compound; space group; case; theory; result
Ag2CrSe2F; Pmmn, orthorhombic; ferromagnetic configuration; DFT-HSE06; net magnetic moment 0.50 μB/atom
ZrCo2Sb; P63/mmc, hexagonal; -; DFT-HSE06; calculated band gap 0.00 eV
VPd5Te; P4/mmm, tetragonal; uniaxial [001] strain of +0.75%; DFT-PBEsol; volume 16.4 Å³/atom
Ga6P2AsSb3; P3m1, trigonal; (0001)-plane biaxial strain: +2%; rSCAN; "energy relative to the unstrained cell 8.752 meV/atom; mean in-plane stress, positive in tension 2.684 GPa"